{"compound": "Pd2GeSi", "space_group": "Pmn2_1", "system": "(100) face, 6.9 Å film", "method": "PET-OMat-S (machine-learned potential)", "surface energy σ [J m-2]": 1.06}
{"compound": "Pb4S3Se", "space_group": "R-3m", "system": "(11-20) face, 6.3 Å film", "method": "GGA-PBEsol", "surface energy σ [J m-2]": 0.63}
{"compound": "SnS2 (stannic sulfide)", "space_group": "Fd-3m", "system": "(001) face, 7.9 Å film", "method": "GGA-PBE", "surface energy σ [J m-2]": 0.29}
{"compound": "HfTi3N2", "space_group": "Amm2", "system": "(010) face, 10.4 Å film", "method": "PET-OMAD-S (machine-learned potential)", "surface energy σ [J m-2]": 2.07}
{"compound": "delafossite AgInO2", "space_group": "R-3m", "system": "(10-10) surface, 5.8 Å film", "method": "PW91", "remark": "doubtful: it includes the strain energy of another functional's geometry", "surface energy σ [J m-2]": 1.04}
{"compound": "2H-LiNbS2", "system": "(11-20) face, 8.4 Å film", "method": "GGA-PBE", "surface energy σ [J m-2]": 1.49}
{"compound": "B33 ZrNi", "space_group": "Cmcm", "system": "(001) face, 4.0 Å film", "method": "SevenNet-0 (machine-learned potential)", "surface energy σ [J m-2]": 1.64}
{"compound": "TiZr", "space_group": "Pmmn", "system": "(100) face, 7.6 Å film", "method": "EAM (force field)", "surface energy σ [J m-2]": 1.56}
{"compound": "VCoSi", "space_group": "Pnma", "system": "(100) face, 11.8 Å film", "method": "GGA-PBE", "remark": "doubtful: it includes the strain energy of another functional's geometry", "surface energy σ [J m-2]": 3.09}
{"compound": "Hf4Al2CN", "space_group": "P-3m1", "system": "(11-20) surface, 8.0 Å film", "method": "PET-OMat-S (machine-learned potential)", "surface energy σ [J m-2]": 1.99}
{"compound": "Al2AsBi", "space_group": "R3m", "system": "(11-20) face, 4.2 Å film", "method": "DFT-LDA", "surface energy σ [J m-2]": 0.52}
{"compound": "NaLiAl2O4", "space_group": "C2/m", "system": "(010) face, 5.7 Å film", "method": "GGA-PBEsol", "surface energy σ [J m-2]": 1.59}
{"compound": "CdSnMoO6", "space_group": "P312", "system": "(11-20) face, 8.0 Å film", "method": "revTPSS", "remark": "doubtful: it includes the strain energy of another functional's geometry", "surface energy σ [J m-2]": 0.90}
{"compound": "RuNiGeSi", "space_group": "P2_1", "system": "(100) face, 9.4 Å film", "method": "GGA-PBEsol", "remark": "doubtful: it includes the strain energy of another functional's geometry", "surface energy σ [J m-2]": 1.80}
{"compound": "Ca2N (calcium subnitride)", "space_group": "R-3m", "system": "(11-20) face, 8.9 Å film", "method": "r²SCAN", "surface energy σ [J m-2]": 0.94}
{"compound": "AgCuSn", "space_group": "I4/mmm", "system": "(001) face, 18.9 Å film", "method": "PET-MAD-S 1.6 (machine-learned potential)", "surface energy σ [J m-2]": 0.56}